Simulation summary

Na2H4AlO4Cl in P4/nmm, neutral Na vacancy, 48-atom cell | r2SCAN | net spin moment of the cell 1 μB | largest spin moment on one atom 0.065 μB
Sc3TiFe8 in R3m, neutral Fe vacancy (site 4 of 4), 36-atom cell | PBEsol (remark: doubtful) | density of states within about 0.4 eV of the Fermi level 0.930 states/eV per atom | spin polarisation near the Fermi level -4.72 % | net spin moment of the cell 27.94 μB | largest spin moment on one atom 1.651 μB
RuPdZnGa in F-43m, (110) surface, 8.5 Å film | MS0 | density of states within about 0.2 eV of the Fermi level 0.515 states/eV per atom
wolframite-type MgMoO4 in P2/c, Ti substituting for Mo, 1 in 4 | PBEsol | net spin moment of the cell 2 μB | largest spin moment on one atom 0.370 μB